{"compound": "trigonal Sn₄CuAuNi₂", "space_group": "P3̄m1, #164", "method": "AM05", "density of states within about 0.2 eV of the Fermi level [states/eV per atom]": 0.432}
{"compound": "SrMg2Pt", "space_group": "R3m", "system": "(11-20) surface, 6.9 Å film", "method": "optB88-vdW", "density of states within about 0.2 eV of the Fermi level [states/eV per atom]": 0.489}
{"compound": "(010)-oriented monoclinic In₃Au₆Sb₂ surface", "space_group": "P2₁/c, #14", "system": "d_slab = 11.3 Å", "method": "DFT (r2SCAN)", "remark": "doubtful", "density of states within about 0.2 eV of the Fermi level [states/eV per atom]": 0.298}
{"compound": "cubic trinickel silicide", "space_group": "Pm3̄m, #221", "method": "DFT (PBEsol)", "density of states within about 0.2 eV of the Fermi level [states/eV per atom]": 0.553, "mean Fermi velocity [10⁵ m/s]": 1.511}